| crystal | symmetry | system | theory | remark | result |
|---|---|---|---|---|---|
| amorphous Zr2Al2O7 | - | reaction Zr-O + NH3 → Zr-NH2 + H-O of one molecule with one Zr-O bond, mean over 3 typical bonds | PBE0-D3(BJ) on r2SCAN+rVV10 geometries | barely checked against measurements; a learned potential made the glass; probably about 0.2 eV too low, to judge by coupled cluster on molecules; the search is unsure in glasses with a metal; at some sites the attacked bond doesn't fully break; at some sites it includes a lasting rearrangement of the glass | relative TS energy ΔE_TS (w.r.t. the gas-phase reactant and guest-free glass) 3.37 eV |
| monoclinic hafnium dioxide | - | fluorine-magnesium pair (F(O)–Mg(Hf)), charge 0, spin 1/2, on the O site with 3 Hf at a mean 2.08 Å, about C1 symmetry, nucleus: O with 1 Mg at 2.17 Å and 2 Hf at 2.17 to 2.23 Å, with the most spin | HSE06 | this charge is never the stable one | isotropic hyperfine parameter a for ¹⁷O -44.2 MHz; ¹⁷O dipolar hyperfine coupling T (A∥ = a_iso + 2T) -127 MHz; C_Q(¹⁷O) -15.0 MHz; η_Q 0.08; site spin magnetisation (Voronoi-cell integration) 0.862 electrons; s-projected spin magnetization within the atom's PAW sphere 0.012 electrons |
| P interstitial in a-Ru80P20 | - | relaxed from the largest voids, mean over sites | RPBE on r2SCAN geometries | the same calculation in r2SCAN missed its lab check; a learned potential made the glass; some hops don't start from their lowest state; other atoms move most in some hops; single hops understate the barrier to diffusion | lowest single-hop migration barrier 0.76 eV |
| ordered ZnSe0.25S0.75 | P-43m, cubic | interstitial arsenic (As(i)), an ordered alloy | HSE06 | the guest may have taken a host atom's site | nearest-neighbour As–S distance, charge state +3 2.29 Å |
| amorphous indium-zinc oxide (1:2 In:Zn) | - | O atom (bonded to 2 In and 2 Zn; 3.43 Å from the defect) at an O vacancy (charge +2; the missing O was bonded to 2 In and 1 Zn; nearest metals In at 2.1 Å, Zn at 2.2 Å, In at 2.3 Å, Zn at 2.6 Å and Zn at 3.2 Å) | HSE06 on r2SCAN geometries | such values missed their lab check; a learned potential made the glass | electric quadrupole coupling constant C_Q of the O-17 nucleus 1.00 MHz |
| gas-phase dissociative ionization e⁻ + WO2(OMe)2 → WO2(OMe)⁺ + OCH3 + 2 e⁻ | - | - | CCSD(T)//ωB97X-D3(BJ) | not checked against measurements | thermochemical threshold E_th(0 K) 13.31 eV |
| amorphous indium-zinc oxide (1:1 In:Zn) | - | O atom (bonded to 3 In; 2.88 Å from the defect) at an O vacancy holding one H (charge +1; as H on metal; the missing O was bonded to 1 In and 3 Zn; nearest metals Zn at 2.0 Å, In at 2.2 Å, Zn at 2.3 Å, In at 3.0 Å and Zn at 3.1 Å) | r2SCAN | such values missed their lab check; a learned potential made the glass; includes a lasting rearrangement of the glass | electric quadrupole coupling constant C_Q of the O-17 nucleus 2.56 MHz; asymmetry parameter η of the electric field gradient tensor 0.14 |
| amorphous In-Ga-Zn oxide (In:Ga:Zn = 2:3:1) | - | O atom (bonded to 2 Ga and 1 Zn; to 2 Ga and 2 Zn without the defect; 2.71 Å from the defect) at interstitial H (charge -1; as H on metal; nearest metals Ga at 1.7 Å, Zn at 1.8 Å, Ga at 2.7 Å, Ga at 3.1 Å and In at 3.2 Å) | r2SCAN | such values missed their lab check; a learned potential made the glass; usually not the lowest form at this charge | electric quadrupole coupling constant C_Q of the O-17 nucleus 4.85 MHz; asymmetry parameter η of the electric field gradient tensor 0.82 |
| (001)-oriented anatase TiO2 after surface hydroxylation (4.7 × 10¹⁴ terminal OH groups/cm²) | - | surface Ti atom (bonded to 5 O, and to Cl of the adsorbate; 1.5 Å below the adsorbate-free surface's top heavy atom) beside the adsorbed product of the step O-H* + TiCl4 → O-TiCl3* + HCl, coverage 0.78 per nm² | r2SCAN on r2SCAN+rVV10 geometries | the real surface's full reconstruction is left out; the product may have lower forms; less sure, as electrons probably drifted into a level that the hole pulls down | Bader charge of Ti with the core hole (hole charge included) 2.08 e |
| the gas-phase reaction [IrCl(CO)2]2 → 2 IrCl(CO)2 | - | - | a collision-limit estimate on PBE0-D3(BJ) | not checked against measurements | log10 of an upper bound on the high-pressure rate constant in s⁻¹ at 200 °C -5.7; log10 of an upper bound on the high-pressure rate constant in s⁻¹ at 300 °C -1.2; log10 of an upper bound on the high-pressure rate constant in s⁻¹ at 400 °C 1.8 |
| amorphous indium-gallium oxide (1:2 In:Ga) | - | O atom (bonded to 1 In and 2 Ga; 2.53 Å from the defect) at an O vacancy holding one H (charge -1; as H on metal; the missing O was bonded to 1 In and 2 Ga; nearest metals Ga at 1.7 Å, Ga at 1.9 Å, In at 2.2 Å, In at 3.2 Å and Ga at 3.5 Å) | r2SCAN | such values missed their lab check; a learned potential made the glass; the structure isn't a minimum in HSE06; metals trap two of the electrons, and in HSE06 such forms are almost never as stable as charge +1 | electric quadrupole coupling constant C_Q of the O-17 nucleus 6.24 MHz; asymmetry parameter η of the electric field gradient tensor 0.39 |
| aqueous OH⁻ attack on the Si-H bond of Si(SiH3)2(OH)-H, a cluster model of silicon, in the presence of N(CH3)4⁺ | - | 3 further explicit waters, etchant at 1 mol/L, its parts already together, associative path | PBE0-D3(BJ)/SMD//B3LYP-D4 | this method missed its lab check; the change with temperature is unreliable; rough, as its top isn't a saddle | common logarithm of the transition-state theory (TST) rate per bond per second with 1 molar pre-associated etchant at 80 °C 3.5 |
| H-covered Si(110) with one adatom bound to each topmost Si | - | etch step (*Si)(*SiH)2Si• + SF6(g) → (*Si)(*SiH)2SiF + SF5(g) (the dangling bond taking F from SF6), 1.25 nm² cell | transition-state theory on HSE06-D3(BJ)//r2SCAN+rVV10 with a ωB97M-V cluster correction | r2SCAN+rVV10 missed its lab check on barriers; semilocal DFT tends to lower or remove radicals' barriers | common logarithm of the rate in s⁻¹ per empty site for crossing the barrier from the gas at 1 Torr and 25 °C -5.0; common logarithm of the rate in s⁻¹ per empty site for crossing the barrier from the gas at 1 Torr and 250 °C -1.2; common logarithm of the rate in s⁻¹ per empty site for crossing the barrier from the gas at 1 Torr and 600 °C 1.0; common logarithm of the rate coefficient in s⁻¹ for crossing the barrier from the adsorbed state at 25 °C 3.1; common logarithm of the rate coefficient in s⁻¹ for crossing the barrier from the adsorbed state at 250 °C 7.6 |
| ZnO (zinc(II) oxide) | - | silver-aluminum pair (Ag(Zn)–Al(Zn)), charge +1, spin 1/2, about C1 symmetry, nucleus: O with 3 Zn at 1.97 to 1.99 Å and 1 Ag at 2.12 Å, 2.12 Å from the atom with the most spin | PBEsol on HSE06 geometries | - | isotropic hyperfine parameter a for ¹⁷O -28.1 MHz; ¹⁷O dipolar hyperfine coupling T (A∥ = a_iso + 2T) -31.4 MHz; C_Q(¹⁷O) -3.06 MHz; site spin magnetisation (Voronoi-cell integration) 0.198 electrons |
| reaction Al(N(CH3)2)2(iPr-amd)* → Al(N(CH3)2)(iPr-amd)* + N(CH3)2* on Al/Cu-terminated η2-CuAl(001) (axes b < c < a) | - | iPr-amd: N,N'-diisopropylacetamidinate | RPBE//rev-vdW-DF2 | - | activation energy from the adsorbed reactant 0.46 eV; transition-state energy relative to the gas-phase reactant 0.10 eV |
| the reaction Zr(CH3C(CH2)CH3)Br3* → ZrBr3* + CH3C(CH2)CH3* on Al-terminated D023-ZrAl3(110) | - | - | optB88-vdW//rev-vdW-DF2 | this method puts whole depositions too far uphill | ΔE_r (each adsorbed species calculated separately) 0.37 eV |